{"formula": "H at an O vacancy site in amorphous Ga Zn oxide with Ga and Zn in the atomic ratio 1:2", "case": "mean of the values at the individual sites", "xc": "r²SCAN", "remark": "a learned potential made the glass; not checked against measurements", "energy of reaction per H for incorporation of H from H2 gas into the vacancy, q = 0 before and +1 after filling, EF at CBM (negative = exothermic) [eV]": -0.35, "energy of reaction per H for incorporation of H from H2 gas into the vacancy, q = +2 before and +1 after filling, EF at CBM (negative = exothermic) [eV]": -0.84}
{"formula": "V_O containing one H in amorphous In_1Ga_3Zn_6O_x", "case": "mean of the values at the individual sites", "xc": "HISS", "remark": "a learned potential made the glass; not checked against measurements", "energy of reaction per H for incorporation of H from H2 gas into the vacancy, q = 0 before and +1 after filling, EF at CBM (negative = exothermic) [eV]": -0.15, "energy of reaction per H for incorporation of H from H2 gas into the vacancy, q = +2 before and +1 after filling, EF at CBM (negative = exothermic) [eV]": -1.09}
{"formula": "V_O containing one H in amorphous In_1Ga_3Zn_2O_x", "case": "mean of the values at the individual sites", "xc": "HISS", "remark": "a learned potential made the glass; not checked against measurements", "energy of reaction per H for incorporation of H from H2 gas into the vacancy, q = 0 before and +1 after filling, EF at CBM (negative = exothermic) [eV]": 0.27, "energy of reaction per H for incorporation of H from H2 gas into the vacancy, q = +2 before and +1 after filling, EF at CBM (negative = exothermic) [eV]": -1.24}
{"formula": "substitutional hydrogen on an oxygen site (H_O) in amorphous InGaZnO4", "case": "3-site average, local environment 2 Ga + 1 Zn", "xc": "HSE", "remark": "a learned potential made the glass; not checked against measurements", "energy of reaction per H for incorporation of H from H2 gas into the vacancy, q = +2 before and +1 after filling, EF at CBM (negative = exothermic) [eV]": -0.24}
{"formula": "O vacancy holding two H in amorphous In-Ga-Zn oxide (In:Ga:Zn = 10:1:1)", "case": "mean of the values at the individual sites", "xc": "r²SCAN", "remark": "a learned potential made the glass; not checked against measurements", "energy of reaction per H for incorporation of H from H2 gas into the vacancy, q = 0 before and 0 after filling, EF at CBM (negative = exothermic) [eV]": 0.26, "energy of reaction per H for incorporation of H from H2 gas into the vacancy, q = +2 before and 0 after filling, EF at CBM (negative = exothermic) [eV]": 0.65}
{"formula": "V_O containing one H in amorphous In_3Ga_1Zn_2O_x", "case": "averaged over 3 sites, each with 3 In neighbours", "xc": "HSE", "remark": "a learned potential made the glass; not checked against measurements", "energy of reaction per H for incorporation of H from H2 gas into the vacancy, q = +2 before and +1 after filling, EF at CBM (negative = exothermic) [eV]": -0.42}
{"formula": "H at an O vacancy site in amorphous Ga Zn oxide with Ga and Zn in the atomic ratio 5:1", "case": "averaged over 15 sites, each with 3 Ga neighbours", "xc": "HSE", "remark": "a learned potential made the glass; not checked against measurements", "energy of reaction per H for incorporation of H from H2 gas into the vacancy, q = 0 before and +1 after filling, EF at CBM (negative = exothermic) [eV]": 0.43}
{"formula": "V_O containing one H in amorphous In_2Ga_3Zn_1O_x", "case": "mean of the values at the individual sites", "xc": "HISS", "remark": "a learned potential made the glass; not checked against measurements", "energy of reaction per H for incorporation of H from H2 gas into the vacancy, q = 0 before and +1 after filling, EF at CBM (negative = exothermic) [eV]": -0.04, "energy of reaction per H for incorporation of H from H2 gas into the vacancy, q = +2 before and +1 after filling, EF at CBM (negative = exothermic) [eV]": -0.87}
{"formula": "an O vacancy holding one H in amorphous In-Zn oxide (In:Zn = 1:5)", "case": "mean over 4 sites with 1 In + 3 Zn around the site", "xc": "HSE", "remark": "a learned potential made the glass; not checked against measurements", "energy of reaction per H for incorporation of H from H2 gas into the vacancy, q = 0 before and +1 after filling, EF at CBM (negative = exothermic) [eV]": -0.60, "energy of reaction per H for incorporation of H from H2 gas into the vacancy, q = +2 before and +1 after filling, EF at CBM (negative = exothermic) [eV]": -0.75}
{"formula": "V_O containing one H in amorphous In_4Ga_2Zn_3O_x", "case": "mean of the values at the individual sites", "xc": "HSE", "remark": "a learned potential made the glass; not checked against measurements", "energy of reaction per H for incorporation of H from H2 gas into the vacancy, q = 0 before and +1 after filling, EF at CBM (negative = exothermic) [eV]": -0.42, "energy of reaction per H for incorporation of H from H2 gas into the vacancy, q = +2 before and +1 after filling, EF at CBM (negative = exothermic) [eV]": -0.44}
{"formula": "H at an O vacancy site in amorphous In Zn oxide with In and Zn in the atomic ratio 1:2", "case": "mean of the values at the individual sites", "xc": "r²SCAN", "remark": "a learned potential made the glass; not checked against measurements", "energy of reaction per H for incorporation of H from H2 gas into the vacancy, q = 0 before and +1 after filling, EF at CBM (negative = exothermic) [eV]": -0.81, "energy of reaction per H for incorporation of H from H2 gas into the vacancy, q = +2 before and +1 after filling, EF at CBM (negative = exothermic) [eV]": -0.07}
{"formula": "an O vacancy holding one H in amorphous In-Ga oxide (In:Ga = 1:1)", "case": "mean over 6 sites with 1 In + 2 Ga around the site", "xc": "HSE", "remark": "a learned potential made the glass; not checked against measurements", "energy of reaction per H for incorporation of H from H2 gas into the vacancy, q = +2 before and +1 after filling, EF at CBM (negative = exothermic) [eV]": -0.03}